When a HfSiO4(1 1 0) slab [I41/amd, no. 141] (9.3 Å slab) is calculated with GGA-PBEsol, the surface energy is 1.4 J/m2. We ran MACE-MPA-0+D3(BJ) (machine-learned potential) on a β-Ga2O3(1 0 0) slab (17.9 Å slab) and found that its surface energy is 0.7 J/m2. We ran PET-OMat-S (machine-learned potential) on a TaNbCN(11-20) slab [R3m, no. 160] (9.5 Å slab) and found that its surface energy is 2.5 J/m2. When the (110) surface of SrSi2 [I41/amd] (6.1 Å film) is calculated with SevenNet-l3i5 (machine-learned potential), the surface energy is 0.5 J/m2. When a W2Mo5(0 0 1) slab [C2/m, no. 12] (15.7 Å slab) is calculated with PET-OMAD-S (machine-learned potential), the surface energy is 3.4 J/m2. When a Lu(11-20) slab [P63/mmc, no. 194] (7.0 Å slab) is calculated with SevenNet-l3i5 (machine-learned potential), the surface energy is 0.8 J/m2. We ran rigid-ion Morse (force field) on the (100) surface of MgSiO3 [C2/m] (6.3 Å film) and found that its surface energy is 0.9 J/m2. When an AgCdSb(1 1 0) slab [F-43m, no. 216] (9.3 Å slab) is calculated with MACE-MPA-0 (machine-learned potential), the surface energy is 0.5 J/m2. When a LiMg2Ga(1 1 0) slab [Fm-3m, no. 225] (4.6 Å slab) is calculated with GGA-PBEsol (remark: doubtful: it includes the strain energy of another functional's geometry), the surface energy is 0.8 J/m2. We ran PBE+D3(BJ) on a Cd2AsCl(11-20) slab [R3m, no. 160] (8.8 Å slab) (remark: doubtful: it includes the strain energy of another functional's geometry) and found that its surface energy is 0.3 J/m2. We ran GGA-PBE on the (110) surface of potarite (PdHg) [P4/mmm] (6.3 Å film) (remark: doubtful: it includes the strain energy of another functional's geometry) and found that its surface energy is 0.6 J/m2. We ran RPBE on a ZrSiO4(1 0 0) slab [I-4m2, no. 119] (7.4 Å slab) (remark: doubtful: it includes the strain energy of another functional's geometry) and found that its surface energy is 0.4 J/m2. We ran BLYP on a CdInAlO4(11-20) slab [R3m, no. 160] (8.3 Å slab) (remark: doubtful: it includes the strain energy of another functional's geometry) and found that its surface energy is 0.6 J/m2. We ran GGA-PBEsol on the (110) surface of BaMnAu2 [P4/mmm] (9.7 Å film) and found that its surface energy is 0.5 J/m2. When the (100) surface of LaSbOSe2 [P4/nmm] (8.1 Å film) is calculated with MACE-MPA-0 (machine-learned potential), the surface energy is 0.4 J/m2. When the (100) surface of IrSbS [Pmn21] (3.8 Å film) is calculated with PET-MAD-S 1.6 (machine-learned potential), the surface energy is 1.0 J/m2. We ran PET-OMat-S (machine-learned potential) on the (110) surface of LaNiSi [I41md] (4.4 Å film) and found that its surface energy is 1.1 J/m2. We ran r²SCAN on the (010) surface of CaPtGa [Pnma] (4.4 Å film) and found that its surface energy is 1.0 J/m2. We ran SCAN on a SnTiO4(1 1 0) slab [I41md, no. 109] (9.5 Å slab) (remark: doubtful: it includes the strain energy of another functional's geometry) and found that its surface energy is 1.2 J/m2. When a ThCr2Si2-type SrCo2P2(1 0 1) slab (7.1 Å slab) is calculated with GGA-PBEsol, the surface energy is 1.3 J/m2. We ran PET-OMAD-S (machine-learned potential) on a TiPdSi2(0 1 0) slab [Pmc21, no. 26] (9.5 Å slab) and found that its surface energy is 1.5 J/m2. We ran PET-OMAD-S (machine-learned potential) on the (010) surface of Ta3Nb [Cmmm] (7.1 Å film) and found that its surface energy is 2.4 J/m2. We ran r²SCAN on a RuNiAl2(1 1 0) slab [P4/mmm, no. 123] (10.5 Å slab) and found that its surface energy is 2.2 J/m2. We ran GGA-PBE on a CaCdZn(0 1 0) slab [Ima2, no. 46] (16.0 Å slab) and found that its surface energy is 0.8 J/m2. We ran GGA-PBE on the (001) surface of FeCo2 [I4/mmm] (21.3 Å film) (remark: doubtful: it includes the strain energy of another functional's geometry) and found that its surface energy is 2.6 J/m2. We ran r2SCAN+D3(BJ) on the (001) surface of CdO [Fm-3m] (4.7 Å film) (remark: doubtful: it includes the strain energy of another functional's geometry) and found that its surface energy is 0.9 J/m2. In the lab, CdO (Fm-3m) shows a mean surface energy of 0.5 J/m² (rough surface enthalpy from heat of dissolution of powder, heat of solution calorimetry). When the (100) surface of MoGe2 [Pnma] (12.6 Å film) is calculated with GGA-PBEsol, the surface energy is 2.0 J/m2. We ran GGA-PBEsol on a VGeO4(0 1 0) slab [Cmmm, no. 65] (9.7 Å slab) and found that its surface energy is 0.7 J/m2. We ran LDA on a TiGe2O6(0 0 1) slab [C2, no. 5] (17.3 Å slab) and found that its surface energy is 0.9 J/m2. When a wurtzite InSb(11-20) slab [P63mc, no. 186] (9.4 Å slab) is calculated with PET-OMat-S+D3(BJ) (machine-learned potential), the surface energy is 0.5 J/m2. We ran GGA-PBEsol on a Nb2CrFe(1 1 0) slab [P4/mmm, no. 123] (4.3 Å slab) and found that its surface energy is 2.6 J/m2. We ran SCAN on a hcp Cu(0001) slab (16.6 Å slab) (remark: doubtful: it includes the strain energy of another functional's geometry) and found that its surface energy is 1.6 J/m2. Experiment gives Cu (Fm-3m) a mean surface energy of 1.6 J/m² (just below melting point, approximate).